Relaxed structures from a DFT study of interstitial O near the interface of Al2O3 on cation-terminated In0.5Ga0.5As(001)

They can include metastable forms and reference structures, such as a clean host or a free molecule. Learned potentials proposed many of the starting structures, and made any amorphous part.

A periodic cell (Al58As48Ga28H2In28O99, charge +2), relaxed in r2SCAN:
263
Lattice="11.849 0 0 0 11.7451 0 0.4268 0.5867 31.418" pbc="T T T"
In 0.49 0.148 0.009
Ga 2.705 3.324 0.219
O 7.793 10.533 0.176
In 11.391 6.567 0.254
O 8.238 1.86 0.49
In 5.924 11.548 0.462
Ga 2.823 9.078 0.831
Ga 8.953 9.259 0.86
As 4.403 4.79 1.489
As 10.231 4.682 1.676
As 1.709 1.658 1.809
As 1.483 7.399 1.84
As 7.536 7.443 1.767
As 7.332 1.448 1.935
As 10.526 10.795 1.868
As 4.29 10.465 2.098
In 11.878 3.161 3.093
In 5.835 3.32 3.125
Ga 3.078 6.051 3.201
Ga 8.872 6.051 3.262
In 5.981 8.88 3.318
In 11.89 9.104 3.294
Ga 9.005 0.227 3.361
Ga 2.957 0.314 3.419
As 1.666 4.578 4.628
As 4.431 1.769 4.735
As 10.303 1.803 4.732
As 7.518 4.6 4.714
As 10.289 7.549 4.686
As 7.601 10.434 4.711
As 4.306 7.538 4.769
As 1.646 10.502 4.812
In 0.091 6.09 6.119
In 6.014 0.218 6.162
In 11.876 0.283 6.194
Ga 3.009 3.185 6.193
Ga 8.918 3.195 6.214
In 5.964 6.101 6.206
Ga 8.954 9 6.205
Ga 3.006 9.051 6.257
As 10.321 4.664 7.629
As 10.298 10.515 7.636
As 1.661 1.718 7.656
As 7.588 1.69 7.659
As 4.37 4.638 7.661
As 1.64 7.557 7.655
As 7.575 7.571 7.663
As 4.402 10.531 7.658
Ga 8.958 0.232 9.138
Ga 3.029 0.255 9.131
In 5.992 3.18 9.129
In 11.904 3.191 9.128
Ga 3.021 6.114 9.132
Ga 8.969 6.122 9.122
In 11.89 9.05 9.118
In 5.983 9.059 9.144
As 4.393 1.725 10.585
As 10.33 1.703 10.591
As 1.643 4.681 10.581
As 7.604 4.668 10.569
As 4.399 7.558 10.585
As 10.327 7.569 10.597
As 1.64 10.528 10.559
As 7.598 10.512 10.594
Ga 3.022 3.221 12.029
Ga 8.983 3.22 12.043
Ga 2.987 9.028 12.002
In 11.925 0.244 12.101
In 6.04 0.295 12.061
In 6.038 6.135 12.1
In 11.929 6.133 12.126
Ga 8.951 9.03 12.068
As 4.383 10.498 13.362
As 1.644 1.817 13.491
As 7.623 1.808 13.501
As 4.405 4.653 13.498
As 10.309 10.478 13.513
As 10.349 4.634 13.565
As 1.659 7.639 13.568
As 7.647 7.576 13.589
Ga 3.072 0.276 14.768
Ga 8.993 0.301 14.917
In 5.982 9.143 14.913
In 5.973 3.204 15.034
Ga 3.054 6.123 14.966
In 11.93 3.216 15.139
Ga 9.019 6.071 15.103
In 11.802 8.995 15.101
As 1.604 10.714 16.206
As 4.505 1.475 16.329
As 7.449 10.781 16.299
As 4.503 7.57 16.387
As 10.375 1.58 16.51
As 7.644 4.552 16.54
As 1.769 4.714 16.496
As 10.384 7.445 16.699
Ga 2.915 9.077 17.41
Ga 8.767 9.14 17.507
Ga 3.087 2.917 17.646
In 6.432 6.467 17.811
In 0.45 0.489 18.046
Ga 8.892 2.832 18.022
O 1.534 8.033 18.133
In 6.1 0.416 18.32
In 0.539 6.208 18.346
O 7.386 8.195 18.385
O 1.633 2.14 18.581
O 7.871 1.509 18.924
O 4.366 3.356 18.927
H 9.668 3.737 19.009
O 2.832 10.055 19.07
O 8.764 10.207 19.105
O 3.383 6.043 19.492
O 4.344 0.733 19.583
Al 1.371 9.016 19.578
O 5.754 10.294 19.656
O 0.762 4.64 19.769
Al 4.597 4.862 19.781
O 6.088 5.856 19.784
Al 7.246 9.332 19.763
O 11.517 9.359 19.804
O 11.693 11.784 19.963
Al 1.18 2.969 20.077
Al 10.215 10.674 20.125
Al 4.059 10.818 20.139
O 11.832 6.979 20.452
Al 4.409 2.269 20.582
Al 8.044 1.499 20.754
O 11.488 2.526 20.802
O 6.306 2.228 20.886
O 2.298 8.344 20.923
Al 3.131 6.837 20.984
O 9.605 0.515 21.106
O 2.639 2.95 21.077
O 7.224 8.24 21.184
Al 0.498 5.535 21.255
Al 11.037 8.365 21.318
O 4.786 4.047 21.363
Al 6.234 6.741 21.356
O 9.619 9.559 21.386
O 8.599 3.123 21.489
Al 11.454 0.882 21.645
O 3.226 10.637 21.777
Al 10.327 3.314 21.935
Al 6.746 3.715 21.902
O 7.376 11.949 21.918
O 2.164 5.686 21.984
O 4.586 6.95 21.968
O 4.342 1.206 22.162
O 10.996 4.933 22.227
O 6.962 5.464 22.347
O 1.29 0.948 22.375
Al 3.11 4.101 22.428
O 9.935 7.415 22.448
Al 2.194 9.267 22.448
Al 8.533 8.578 22.483
O 0.375 9.08 22.497
Al 6.018 1.106 22.618
Al 9.012 11.523 22.808
Al 2.906 12.112 22.817
O 10.894 11.464 23.019
O 11.049 2.328 23.226
O 6.554 2.72 23.351
Al 10.314 6.061 23.481
O 1.645 3.77 23.588
O 2.924 8.123 23.612
O 4.202 4.768 23.686
O 8.592 9.99 23.653
Al 1.092 2.082 23.781
Al 3.851 6.581 23.795
O 7.643 7.715 23.814
Al 11.848 10.251 23.797
O 8.869 1.195 23.953
Al 7.295 6.02 24.036
O 1.839 10.363 24.038
O 8.982 5.205 24.219
O 2.843 1.304 24.349
O 6.206 0.49 24.382
O 11.798 6.389 24.418
Al 7.363 1.812 24.608
Al 1.231 5.138 24.706
O 5.338 6.834 24.707
Al 10.355 1.7 24.89
Al 2.45 9.01 25.073
Al 8.217 8.965 25.079
O 12.134 1.47 25.216
Al 5.083 4.644 25.225
O 6.838 4.798 25.233
O 2.678 5.972 25.233
O 11.065 9.584 25.219
O 6.401 9.568 25.379
O 9.515 7.596 25.523
Al 8.581 4.169 25.685
Al 11.449 7.799 25.676
O 10.282 3.383 25.756
Al 3.745 1.465 25.869
Al 5.44 8.182 25.869
Al 6.129 11.243 25.851
O 4.678 3.027 25.956
O 7.869 2.55 26.077
O 1.29 8.343 26.189
O 3.774 8.779 26.194
O 9.794 0.527 26.28
O 1.088 4.325 26.282
O 4.62 11.808 26.543
O 8.631 9.729 26.677
Al 10.329 10.529 26.681
Al 0.789 1.067 26.821
O 4.577 5.366 26.886
Al 2.665 5.125 27.002
O 11.175 6.611 27.032
Al 9.41 6.695 27.031
O 12.139 11.195 27.044
O 2.448 1.492 27.111
Al 11.469 3.694 27.059
O 6.604 7.502 27.07
O 8.766 5.082 27.217
O 6.994 12.069 27.211
Al 8.505 1.302 27.365
Al 2.64 8.119 27.568
Al 4.906 3.671 27.725
O 11.621 2.105 27.849
O 1.961 6.477 27.958
Al 7.655 8.883 28.016
Al 5.636 6.348 28.101
O 3.147 3.824 28.202
O 10.851 9.486 28.212
Al 5.452 12.096 28.341
Al 12.15 6.249 28.417
O 8.885 7.502 28.445
O 4.198 7.573 28.388
O 6.065 9.739 28.437
O 4.963 2.095 28.458
O 8.921 2.72 28.516
O 6.318 4.627 28.461
O 11.817 4.536 28.649
Al 0.397 10.447 28.604
Al 3.143 1.95 28.734
Al 8.074 4.259 28.674
O 1.991 9.543 28.669
O 9.255 12.104 28.849
Al 10.576 1.494 29.196
O 3.755 11.905 29.157
Al 10.005 8.505 29.444
Al 5.209 8.578 29.416
O 8.463 9.548 29.502
O 6.205 7.131 29.734
O 11.46 7.207 29.663
O 11.775 11.816 29.697
Al 3.045 10.479 29.754
Al 8.11 11.204 29.815
O 6.527 12.032 29.842
O 1.817 2.148 29.919
Al 0.75 3.568 29.944
O 8.431 4.878 30.348
O 11.03 2.747 30.503
O 4.186 9.373 30.593
H 4.214 3.265 30.718
O 1.548 4.672 31.052
O 10.421 8.776 31.196
O 2.119 10.761 31.231
Ga 9.674 3.831 31.333
In 7.031 6.24 31.376

A periodic cell (Al58As48Ga28H2In28O99, charge +1, net moment 1 μB), relaxed in r2SCAN:
263
Lattice="11.849 0 0 0 11.7451 0 0.4268 0.5867 31.418" pbc="T T T"
In 0.509 0.138 0.047
Ga 9.142 3.189 0.017
O 7.859 10.664 0.146
Ga 2.675 3.376 0.23
In 11.416 6.63 0.27
In 6.012 0.057 0.364
Ga 8.963 9.323 0.84
Ga 2.931 9.172 0.857
As 7.32 2.089 1.332
As 4.317 4.905 1.47
As 10.286 4.704 1.661
As 1.729 1.686 1.814
As 1.533 7.496 1.831
As 7.571 7.479 1.757
As 10.576 10.79 1.875
As 4.45 10.608 2.038
O 7.788 1.161 2.765
In 5.793 3.429 3.043
In 0.08 3.202 3.124
Ga 3.074 6.14 3.21
Ga 8.919 6.069 3.25
In 6.046 8.954 3.312
In 0.085 9.128 3.315
Ga 3.025 0.35 3.398
Ga 9.177 0.189 3.459
As 1.722 4.621 4.638
As 4.506 1.805 4.693
As 7.556 4.588 4.664
As 10.336 7.554 4.695
As 10.424 1.817 4.793
As 4.372 7.587 4.754
As 7.702 10.411 4.754
As 1.721 10.532 4.8
In 6.098 0.248 6.109
In 0.138 6.108 6.13
In 0.128 0.289 6.234
Ga 3.085 3.201 6.164
Ga 8.964 3.199 6.193
In 6.026 6.103 6.166
Ga 9.001 8.977 6.234
Ga 3.072 9.079 6.249
As 4.427 4.66 7.647
As 10.356 4.674 7.623
As 10.359 10.517 7.641
As 4.471 10.571 7.633
As 1.745 1.748 7.669
As 7.636 1.708 7.653
As 1.694 7.585 7.653
As 7.612 7.554 7.677
Ga 9.007 0.24 9.12
Ga 3.098 0.269 9.125
In 6.033 3.193 9.115
In 11.946 3.201 9.114
Ga 3.069 6.127 9.111
Ga 9.008 6.118 9.125
In 6.024 9.074 9.123
In 11.94 9.058 9.124
As 4.445 1.738 10.592
As 10.371 1.711 10.585
As 1.686 4.695 10.57
As 7.641 4.668 10.577
As 4.441 7.571 10.577
As 10.366 7.573 10.597
As 1.694 10.544 10.555
As 7.64 10.522 10.582
Ga 3.055 3.23 12.017
Ga 9.017 3.216 12.038
Ga 3.027 9.036 11.99
In 11.964 0.247 12.088
In 6.083 0.296 12.053
In 6.069 6.141 12.088
In 11.966 6.135 12.114
Ga 8.985 9.034 12.053
As 4.418 10.504 13.362
As 1.676 1.821 13.488
As 7.657 1.808 13.507
As 4.434 4.66 13.496
As 10.339 10.483 13.505
As 10.38 4.637 13.562
As 1.69 7.646 13.563
As 7.674 7.582 13.585
Ga 3.098 0.275 14.758
Ga 9.018 0.292 14.91
In 6.006 9.139 14.909
In 5.993 3.201 15.023
Ga 3.077 6.126 14.954
In 11.953 3.214 15.127
Ga 9.041 6.07 15.087
In 11.827 8.994 15.086
As 1.628 10.713 16.204
As 4.518 1.48 16.331
As 7.472 10.776 16.302
As 4.518 7.57 16.39
As 10.392 1.58 16.507
As 7.665 4.55 16.535
As 1.785 4.719 16.492
As 10.399 7.446 16.692
Ga 2.922 9.07 17.412
Ga 8.777 9.131 17.503
Ga 3.088 2.919 17.633
In 6.443 6.457 17.803
In 0.455 0.485 18.033
Ga 8.902 2.828 18.011
O 1.54 8.026 18.14
In 6.101 0.41 18.298
In 0.529 6.204 18.325
O 7.397 8.184 18.387
O 1.637 2.138 18.578
O 7.872 1.508 18.919
O 4.359 3.353 18.931
H 9.674 3.721 19.015
O 2.832 10.047 19.08
O 8.766 10.195 19.111
O 3.378 6.04 19.499
O 4.346 0.725 19.585
Al 1.371 9.009 19.581
O 5.75 10.28 19.658
O 0.752 4.638 19.763
Al 4.594 4.86 19.78
O 6.085 5.853 19.785
Al 7.244 9.323 19.757
O 11.516 9.353 19.814
O 11.692 11.778 19.957
Al 1.175 2.968 20.069
Al 10.215 10.665 20.122
Al 4.06 10.811 20.14
O 11.823 6.976 20.459
Al 4.403 2.267 20.57
Al 8.044 1.494 20.744
O 11.488 2.52 20.807
O 6.303 2.222 20.883
O 2.291 8.341 20.936
Al 3.123 6.833 20.988
O 9.606 0.51 21.104
O 2.629 2.947 21.077
Al 0.49 5.53 21.249
O 7.221 8.234 21.186
Al 11.033 8.359 21.324
O 4.781 4.043 21.363
Al 6.227 6.736 21.355
O 9.617 9.559 21.397
O 8.595 3.117 21.488
Al 11.452 0.869 21.634
O 3.222 10.635 21.788
Al 10.323 3.305 21.934
Al 6.738 3.709 21.898
O 7.374 11.94 21.904
O 2.155 5.68 21.986
O 4.578 6.947 21.973
O 4.335 1.212 22.156
O 10.989 4.927 22.227
O 6.956 5.458 22.347
O 1.28 0.942 22.375
Al 3.098 4.095 22.428
O 9.926 7.408 22.454
Al 8.525 8.571 22.485
O 0.366 9.071 22.507
Al 2.184 9.266 22.46
Al 6.015 1.103 22.597
Al 9.008 11.509 22.799
Al 2.903 12.122 22.807
O 10.89 11.457 23.021
O 11.038 2.328 23.234
O 6.549 2.712 23.345
Al 10.305 6.049 23.481
O 1.631 3.762 23.594
O 2.909 8.115 23.623
O 4.186 4.763 23.688
O 8.581 9.98 23.658
Al 1.073 2.074 23.782
Al 3.832 6.572 23.795
O 7.633 7.703 23.816
Al 11.834 10.24 23.807
O 8.859 1.181 23.942
Al 7.292 6.007 24.036
O 1.82 10.348 24.057
O 8.974 5.193 24.225
O 2.827 1.303 24.343
O 6.192 0.475 24.357
O 11.78 6.377 24.43
Al 7.353 1.794 24.595
Al 1.21 5.122 24.717
O 5.313 6.822 24.715
Al 10.338 1.689 24.888
Al 2.43 8.995 25.087
Al 8.2 8.953 25.083
O 12.118 1.459 25.22
Al 5.066 4.654 25.23
O 6.824 4.796 25.237
O 2.656 5.957 25.241
O 11.048 9.571 25.229
O 6.38 9.553 25.369
O 9.498 7.581 25.537
Al 8.563 4.157 25.693
Al 11.429 7.784 25.693
O 10.264 3.369 25.77
Al 6.106 11.232 25.826
Al 3.722 1.47 25.865
Al 5.422 8.17 25.877
O 4.658 3.029 25.954
O 7.856 2.538 26.058
O 1.27 8.329 26.205
O 3.754 8.763 26.209
O 9.776 0.514 26.269
O 1.061 4.314 26.297
O 4.597 11.805 26.519
O 8.611 9.714 26.684
Al 10.306 10.52 26.688
Al 0.767 1.056 26.826
O 4.553 5.364 26.89
Al 2.642 5.116 27.009
O 11.158 6.59 27.047
Al 9.393 6.674 27.043
O 2.423 1.496 27.106
Al 11.444 3.677 27.076
O 6.591 7.477 27.065
O 12.121 11.185 27.06
O 8.745 5.062 27.234
O 6.973 12.063 27.171
Al 8.48 1.294 27.356
Al 2.619 8.101 27.586
Al 4.881 3.667 27.725
O 11.584 2.081 27.862
O 1.934 6.46 27.975
Al 7.636 8.857 28.019
Al 5.615 6.341 28.109
O 3.126 3.815 28.2
O 10.829 9.473 28.213
Al 5.425 12.093 28.306
Al 12.123 6.225 28.443
O 4.177 7.558 28.403
O 6.047 9.712 28.394
O 4.938 2.09 28.455
O 8.811 2.685 28.532
O 6.283 4.625 28.467
O 8.873 7.488 28.454
Al 12.23 10.423 28.614
Al 3.108 1.955 28.737
Al 8.03 4.244 28.691
O 11.767 4.511 28.673
O 1.973 9.526 28.69
O 9.257 12.069 28.818
O 3.724 11.903 29.128
Al 10.592 1.416 29.216
Al 5.202 8.576 29.409
Al 9.991 8.495 29.454
O 8.43 9.521 29.524
O 6.208 7.136 29.724
O 11.437 7.2 29.678
O 11.775 11.781 29.724
Al 3.04 10.477 29.756
Al 8.099 11.185 29.792
O 6.516 11.988 29.772
O 1.757 2.143 29.909
Al 0.672 3.549 29.991
O 8.359 4.82 30.388
O 10.927 2.693 30.546
O 4.201 9.389 30.583
H 4.163 3.314 30.702
O 1.491 4.67 31.055
O 10.441 8.832 31.181
O 2.167 10.792 31.251
In 6.988 6.275 31.41

A periodic cell (Al58As48Ga28H2In28O99, charge -1, net moment 1 μB), relaxed in r2SCAN:
263
Lattice="11.849 0 0 0 11.7451 0 0.4268 0.5867 31.418" pbc="T T T"
Ga 9.155 3.078 0.036
O 7.834 10.519 0.166
Ga 2.684 3.409 0.35
In 11.384 6.581 0.301
In 6.141 0.044 0.471
O 10.628 11.708 0.83
Ga 2.945 9.132 0.873
Ga 8.792 9.106 0.914
As 4.278 4.899 1.582
As 7.628 1.839 1.651
As 10.213 4.687 1.677
As 7.351 7.392 1.807
As 1.516 7.473 1.84
As 1.714 1.67 1.865
As 4.417 10.634 2.031
As 10.206 10.635 2.147
In 5.869 3.353 3.001
In 11.86 3.188 3.111
Ga 8.827 6.092 3.247
Ga 2.973 6.064 3.289
In 0.144 9.138 3.337
Ga 3.032 0.38 3.429
Ga 8.798 0.402 3.39
In 5.958 8.973 3.355
As 4.459 1.868 4.734
As 10.252 1.855 4.744
As 1.567 4.622 4.72
As 7.479 4.637 4.705
As 10.256 7.633 4.667
As 4.257 7.608 4.779
As 1.692 10.594 4.838
As 7.498 10.556 4.788
In 5.938 0.317 6.233
In 11.846 0.333 6.177
Ga 2.994 3.237 6.182
Ga 8.882 3.26 6.208
In 5.933 6.153 6.172
In 11.855 6.167 6.151
Ga 8.92 9.091 6.178
Ga 2.996 9.1 6.28
As 7.545 7.63 7.647
As 10.281 10.566 7.647
As 1.637 1.765 7.659
As 7.566 1.763 7.695
As 4.351 4.692 7.668
As 10.267 4.717 7.663
As 1.604 7.613 7.677
As 4.36 10.584 7.713
Ga 2.982 0.301 9.138
Ga 8.939 0.284 9.124
In 5.963 3.244 9.136
In 11.882 3.24 9.111
Ga 2.996 6.158 9.11
Ga 8.918 6.179 9.112
In 5.971 9.103 9.136
In 11.864 9.1 9.123
As 10.311 1.748 10.599
As 4.365 1.768 10.596
As 1.623 4.724 10.584
As 7.575 4.723 10.598
As 4.378 7.596 10.589
As 10.293 7.611 10.604
As 1.609 10.573 10.589
As 7.584 10.559 10.6
In 6.018 0.332 12.039
Ga 2.996 3.258 12.01
Ga 8.96 3.255 12.027
Ga 2.972 9.063 11.983
In 11.894 0.284 12.098
In 6.004 6.179 12.098
In 11.903 6.171 12.1
Ga 8.929 9.067 12.05
As 4.37 10.526 13.364
As 1.629 1.845 13.498
As 7.607 1.835 13.505
As 4.381 4.678 13.504
As 10.283 10.508 13.522
As 10.335 4.662 13.566
As 7.628 7.611 13.598
As 1.641 7.667 13.566
Ga 3.055 0.299 14.745
Ga 8.973 0.325 14.903
Ga 3.031 6.147 14.943
In 5.968 9.171 14.901
In 5.948 3.22 15.012
In 11.919 3.245 15.119
Ga 8.998 6.088 15.074
In 11.787 9.016 15.075
As 1.598 10.724 16.205
As 4.494 1.48 16.327
As 7.454 10.785 16.313
As 4.492 7.584 16.378
As 10.366 1.604 16.506
As 7.629 4.56 16.531
As 1.765 4.73 16.499
As 10.373 7.451 16.689
Ga 2.902 9.08 17.392
Ga 8.764 9.134 17.492
Ga 3.083 2.928 17.62
In 6.414 6.471 17.788
In 0.433 0.504 18.017
Ga 8.882 2.852 18.003
O 1.539 8.02 18.139
In 6.101 0.417 18.274
In 0.497 6.21 18.311
O 7.385 8.186 18.384
O 1.641 2.136 18.575
O 7.878 1.509 18.916
O 4.366 3.34 18.927
H 9.645 3.749 19.015
O 2.835 10.044 19.074
O 8.775 10.183 19.116
O 3.411 6.029 19.493
O 4.358 0.713 19.584
Al 1.386 9.003 19.576
O 5.753 10.263 19.672
O 0.768 4.636 19.759
Al 4.619 4.844 19.773
O 6.109 5.838 19.779
Al 7.248 9.317 19.757
O 11.533 9.345 19.82
O 11.707 11.769 19.951
Al 1.191 2.967 20.063
Al 10.23 10.655 20.117
Al 4.071 10.799 20.131
O 11.833 6.967 20.458
Al 4.415 2.253 20.565
Al 8.058 1.479 20.735
O 11.505 2.511 20.801
O 6.317 2.207 20.879
O 2.312 8.325 20.925
Al 3.148 6.819 20.979
O 9.622 0.498 21.097
O 2.646 2.938 21.074
Al 0.508 5.522 21.245
O 7.243 8.219 21.184
Al 6.249 6.72 21.348
Al 11.052 8.351 21.324
O 4.8 4.029 21.359
O 9.636 9.552 21.4
O 8.613 3.101 21.487
Al 11.475 0.858 21.627
O 3.243 10.619 21.782
Al 10.342 3.293 21.933
Al 6.757 3.691 21.895
O 7.392 11.922 21.899
O 2.176 5.668 21.978
O 4.601 6.933 21.966
O 4.351 1.195 22.156
O 11.009 4.915 22.224
O 6.975 5.441 22.341
O 1.307 0.93 22.371
Al 3.122 4.085 22.422
Al 2.212 9.248 22.449
O 9.95 7.397 22.451
Al 8.546 8.556 22.481
O 0.395 9.052 22.503
Al 6.031 1.08 22.596
Al 9.037 11.483 22.785
Al 2.923 12.098 22.814
O 10.922 11.434 23
O 11.064 2.311 23.226
O 6.57 2.687 23.337
Al 10.327 6.039 23.484
O 1.66 3.748 23.587
O 2.939 8.102 23.612
O 4.216 4.747 23.683
O 8.604 9.962 23.653
Al 1.101 2.062 23.777
Al 3.864 6.559 23.796
O 7.663 7.684 23.812
Al 11.866 10.225 23.798
O 8.9 1.151 23.927
Al 7.312 5.989 24.033
O 1.855 10.338 24.041
O 8.996 5.167 24.205
O 2.858 1.282 24.349
O 11.813 6.357 24.421
O 6.226 12.195 24.359
Al 7.393 1.764 24.571
Al 1.242 5.106 24.716
O 5.353 6.815 24.699
Al 10.367 1.675 24.894
Al 8.234 8.931 25.081
Al 2.465 8.985 25.077
O 12.149 1.444 25.21
Al 5.098 4.623 25.226
O 6.852 4.772 25.226
O 2.688 5.948 25.227
O 11.073 9.538 25.202
O 6.416 9.543 25.371
O 9.536 7.549 25.519
Al 8.6 4.132 25.682
Al 11.468 7.765 25.684
O 10.31 3.36 25.759
Al 6.145 11.22 25.848
Al 3.759 1.447 25.875
O 4.694 3.007 25.949
Al 5.464 8.154 25.874
O 7.905 2.507 26.017
O 1.308 8.315 26.189
O 3.795 8.747 26.186
O 1.103 4.294 26.289
O 9.813 12.227 26.265
O 4.638 11.791 26.533
O 8.655 9.691 26.669
Al 10.349 10.49 26.673
Al 0.804 1.03 26.817
O 4.595 5.353 26.874
Al 2.683 5.1 27.007
O 11.203 6.587 27.045
Al 9.436 6.661 27.041
O 6.643 7.468 27.05
O 12.183 11.137 26.972
O 2.458 1.476 27.11
Al 11.485 3.658 27.083
O 8.784 5.053 27.205
O 7.02 12.036 27.198
Al 8.532 1.265 27.366
Al 2.684 8.083 27.575
Al 4.929 3.658 27.724
O 11.615 2.053 27.838
O 1.981 6.452 27.959
Al 7.678 8.846 28.023
Al 5.674 6.331 28.111
O 3.175 3.807 28.185
O 10.886 9.46 28.195
O 6.332 4.613 28.446
Al 12.169 6.234 28.448
O 4.236 7.547 28.384
O 8.924 7.481 28.448
O 6.087 9.7 28.424
Al 5.484 12.09 28.361
O 4.975 2.081 28.453
O 8.79 2.655 28.452
Al 0.474 10.382 28.533
O 2.06 9.505 28.647
Al 3.148 1.957 28.739
Al 8.084 4.208 28.663
O 11.828 4.515 28.659
O 9.338 12.067 28.866
O 3.767 11.895 29.157
Al 10.738 1.329 29.251
Al 5.254 8.54 29.437
Al 10.033 8.496 29.459
O 8.491 9.534 29.48
O 11.97 11.753 29.607
O 6.258 7.102 29.719
O 11.514 7.237 29.679
Al 3.087 10.452 29.764
Al 8.153 11.182 29.82
O 6.583 12.033 29.829
O 1.792 2.18 29.887
Al 0.695 3.576 30.016
O 8.523 4.706 30.314
O 10.973 2.696 30.489
O 4.23 9.352 30.594
H 4.123 3.319 30.775
O 1.499 4.684 31.097
O 10.38 8.76 31.224
O 2.178 10.732 31.246
In 1.082 0.754 31.404
In 6.99 6.042 31.386
